Calculated properties

F2HSb (space group P4/mmm) by MS2 → calculated band gap 0.00 eV